First-principles data

Compound; Space group; Method; Quadratic spin-wave dispersion coefficient [meV Å²]; Exchange stiffness coefficient [pJ/m]
Cs5IrO6; C2/m; DFT (r2SCAN); 105; 0.32